First-principles data

We ran r²SCAN+rVV10 on layered hexagonal Al₀.₇₅Sc₀.₂₅N co-doped with 4.17 cat% Zn and 4.17 cat% Si, held flat (stress-free, Al₃₂Sc₁₂Si₂Zn₂N₄₈ SQS supercell, one configuration) (remark: not checked against measurements) and found that its unit-cell dimension a is 3.391 Å and its unit-cell edge c is 4.259 Å.
When a nitrogen-for-oxygen substitution adjacent to a vacant aluminum site in corundum (Al₂O₃) (charge -1, C1 symmetry, local vibrational mode: the only one, mainly a stretch of O-N) is calculated with r²SCAN (remark: its lab check passed, but had no case like this; may lie within the host's longitudinal optical band), the harmonic wavenumber shift Δν for ¹⁵N-for-¹⁴N substitution at the defect's nitrogen atom is -6.3 1/cm.
We ran r²SCAN with a full core hole on an O atom (neighbours Ga at 1.86 Å (which has 4 O), Ga at 1.90 Å (5 O), Ga at 1.99 Å (5 O)) in amorphous gallium-zinc oxide (5:1 Ga:Zn) (pristine, quenched model 5, 1 eV broadening, energies calibrated against the measured ZnO peak) (remark: not checked against measurements; a learned potential made the glass) and found that its X-ray absorption cross-section σ at O K-edge peak 1 of 5 is 1.26 Mb, its σ_peak (O K-edge, 2nd of 5 peaks) is 1.20 Mb, its photoabsorption cross-section σ at the 3rd of 5 O K-edge peaks is 0.55 Mb, its O K-edge NEXAFS peak height (absolute cross section, 4th of 5 peaks) is 0.51 Mb and its O K-edge NEXAFS peak height (absolute cross section, 5th of 5 peaks) is 0.35 Mb.
We ran r²SCAN with semicore states on a Ga atom (bonded to 4 O at 1.81 to 1.85 Å) in amorphous gallium-zinc oxide (1:5 Ga:Zn) (quenched sample no. 6, free of defects) (remark: such values missed their lab check; a learned potential made the glass) and found that its quadrupole interaction constant C_Q of the ⁷¹Ga nucleus is 7.1 MHz.
We ran transition-state theory on r²SCAN+rVV10 on the reaction AlCl3(g) → AlCl2* + Cl* (dissociative adsorption; AlCl2 goes to the N atom and Cl to the Al atom) at two top atoms that face each other across a trough (bare Al and bare N) on adsorbate-free AlN(10-10) (slab area 1.23 nm² per cell) (remark: this method missed its lab check on barriers) and found that its log10 of the first-order rate constant in s⁻¹ for barrier crossing from the adsorbed state at 1100 °C is 12.0, its log10 of the first-order rate constant in s⁻¹ for barrier crossing from the adsorbed state at 1350 °C is 12.1 and its log10 of the first-order rate constant in s⁻¹ for barrier crossing from the adsorbed state at 1600 °C is 12.2.
We ran transition-state theory on r²SCAN+rVV10 on the etch step (*Si)3CH + H(g) → (*Si)2CH2 + *Si• (H• breaking the C-Si back bond, from the C side) on H/4H-SiC(000-1) at a coverage of one H on every surface C site (supercell cross-section 0.98 nm²) (remark: this method missed its lab check on barriers; a lower path may exist; on the hexagonally stacked one of this polytype's two terraces; semilocal DFT tends to lower or remove radicals' barriers) and found that its log10 of the rate of passage through the TS in s⁻¹ per free site from the gas-phase reactant at 1 Torr and 25 °C is -12.8, its log10 of the rate of passage through the TS in s⁻¹ per free site from the gas-phase reactant at 1 Torr and 250 °C is -5.1 and its log10 of the rate of passage through the TS in s⁻¹ per free site from the gas-phase reactant at 1 Torr and 600 °C is -1.0.
When the reaction Al-O + HF → Al-F + H-O of one molecule with one Al-O bond in LaAlO₃ glass (minimum encountered when sampling such bonds) is calculated with r²SCAN+rVV10 (remark: this method missed its lab check on reaction energies; a learned potential made the glass; the search is unsure in glasses with a metal; the attacked bond doesn't fully break), the ΔrE relative to the infinitely separated molecule and glass, negative if exoergic is -2.16 eV.
We ran r²SCAN on aluminum on a lattice site adjacent to nitrogen on a lattice site in diamond-cubic Ge (total magnetic moment 0 μB for q = 0 and 1 μB for q = -1) (remark: one charge is never the lowest (negative U); such values missed their lab check) and found that its reorganisation energy λ for q = 0, starting at the q = -1 equilibrium geometry is 0.42 eV, its Huang–Rhys factor on the q = 0 potential energy surface, starting from the q = -1 structure is 19, its ħΩ (charge 0, 0/-1 configuration coordinate) is 22 meV and its ħΩ (charge -1, 0/-1 configuration coordinate) is 11 meV.
We ran r²SCAN+rVV10 on the band of the antisymmetric C-H stretch of CH3 bonded to Si (5 modes per cell) at the reacting site after the step O-H* + HfCl4 → O-HfCl3* + HCl on α-cristobalite SiO₂(101) surface with 2.4 trimethylsiloxy and 2.4 OH groups per nm² (supercell cross-section 1.6 nm²) (remark: one of several forms of this termination; the product may have lower forms) and found that its average length of the stretching bonds is 1.093 Å and its Cartesian interatomic force constant along the bond is 30.4 eV/Å².
We ran HSE on a vacant oxygen site in bromellite (BeO) (total magnetic moment 1 μB for q = +1 and 0 μB for q = 0) (remark: such barriers missed their lab check, and real ones can be far lower) and found that its height of the crossing point above the initial-state minimum in the configuration coordinate diagram, electron capture at q = +1 is 2.09 eV, its Marcus-theory energy barrier to electron capture, initial charge +1 is 1.75 eV, its hole capture barrier Eb (classical, CCD, initial charge state q = 0) is 0.68 eV and its activation barrier for capture of a hole at charge 0, Marcus model is 0.66 eV.
We ran r²SCAN-D4//ωB97X-D3(BJ) on the gas-phase dissociative electron attachment e⁻ + MnCp(CO)(PH3) → Mn(CO)(PH3) + Cp⁻ (remark: not checked against measurements; a ground state's spin is unsure) and found that its thermochemical threshold at 0 K is 1.95 eV.
When Hf₀.₅Zr₀.₅O₂:Sn (6.25 cat%) in the monoclinic P21/c phase (in-plane cell vectors of the polar phase's (111) plane scaled by -2% biaxial strain, own orientation of lowest energy, one special quasi-random Hf₁₅Zr₁₅Sn₂O₆₄ cell) is calculated with r²SCAN+rVV10 (remark: the monoclinic phase is strongly distorted), the density (ρ) is 7.986 g cm⁻³ and the effective infrared-active mode frequency is 318 1/cm.
We ran r²SCAN ΔSCF on r²SCAN+rVV10 geometries on a C atom (bonded to H, 2 C and Ir; C-C 1.43 to 1.51 Å, C-Ir 2.18 Å; one of 4 alike) of intact adsorbed (1,3-cyclohexadiene)(methylcyclopentadienyl)iridium on p(2×2)-O/Ir(111) (0.25 ML, fcc hollow) (coverage = 0.98/nm2) (remark: not checked against measurements; partly dissociated, with a bond stretched by over 18%; a bond of the surface opens) and found that its core-level C 1s binding-energy shift (relative to C bonded to H, 2 C and Ir in gaseous Ir(MeCp)(chd), a mean over 4 such atoms, after adding the adsorbate-free surface's work function) is 0.10 eV, its initial-state part of the C 1s shift (relative to C bonded to H, 2 C and Ir in gaseous Ir(MeCp)(chd), a mean over 4 such atoms, after adding the adsorbate-free surface's work function) is 2.34 eV and its final-state (screening) part of the C 1s shift (relative to C bonded to H, 2 C and Ir in gaseous Ir(MeCp)(chd), a mean over 4 such atoms, after adding the adsorbate-free surface's work function) is -2.24 eV.
We ran r²SCAN ΔSCF on a germanium-for-yttrium substitution adjacent to a vacant yttrium site in cubic Y₂O₃ (charge -2, on the Y site with 6 O at 2.28 Å and the Y site with 6 O at 2.25 to 2.33 Å, atom: Ge with 4 O at 1.76 to 1.82 Å, part of the defect) (remark: such values missed their lab check) and found that its ΔEB(Ge 2p) relative to Ge_Y (q = +1) is -0.81 eV, its initial-state component of the Ge 2p XPS chemical shift, referenced to germanium substituting for yttrium in the +1 charge state is -0.82 eV and its core-hole screening contribution to the Ge 2p binding-energy shift with respect to substitutional Ge_Y with charge +1 is 0.01 eV.
When a gold-for-molybdenum substitution in 2H-MoSe₂ [P6₃/mmc, #194] is calculated with G0W0 from r²SCAN + r²SCAN+rVV10 relaxation energies (remark: spin-orbit coupling matters here, and is left out; less sure for a partly filled d or f shell; not converged with the cell's size; not checked against measurements), the (1+/0) CTL above the VBM is 0.16 eV.
When the reaction TiCpCl3* + H* → TiCl3* + CpH* on Si/Ti-terminated C54-TiSi2(131) (axes a < b < c) is calculated with rev-vdW-DF2 (remark: the saddle is only one stage's, and another may be higher; DFT didn't follow the whole path), the Ti-C separation at the saddle point for the dissociating bond is 2.49 Å, the carbon-hydrogen distance in the activated complex (bond being formed) is 1.54 Å, the absolute value of the transition-state imaginary frequency, frozen slab is 969 1/cm, the transition-state net Bader charge of the adsorbate is -1.36 e and the zero-point energy contribution to the forward activation barrier is -0.10 eV.